Simulation summary

When Sn2Mo3S3Se7 (space group P3m1) is calculated with r²SCAN+rVV10, the volume is 22.0 Å³ per atom.